DFT results

We ran r2SCAN+rVV10 on CoAsTe in Pbca and found that its magnetic moment per atom is 0.00 μB/atom.

We ran DFT-r2SCAN on BaPd$_{5}$Sb$_{4}$ in C2/m, #12 and found that its magnetic moment per atom is 0.00 μB/atom.

We ran DFT-r2SCAN on rhombohedral YOF in R-3m and found that its magnetic moment per atom is 0.00 μB/atom.

We ran DFT-r2SCAN on GdAu$_{3}$O$_{6}$ in P$\bar{3}$m1, #164 (remark: the magnetic order is undecided) and found that its magnetic moment per atom is 0.70 μB/atom.

We ran DFT-PBEsol on KZnGaAl2P4 in P3m1 and found that its magnetic moment per atom is 0.00 μB/atom.

We ran r2SCAN+rVV10 on Zn2SnP2Te in I-4m2 and found that its magnetic moment per atom is 0.00 μB/atom.

We ran r2SCAN+rVV10 on ZnIn$_{2}$P$_{4}$ in I$\bar{4}$2d, #122 and found that its magnetic moment per atom is 0.00 μB/atom.

We ran r2SCAN+rVV10 on V2I5Br in Pmmn (remark: the magnetic order is undecided) and found that its magnetic moment per atom is 0.50 μB/atom.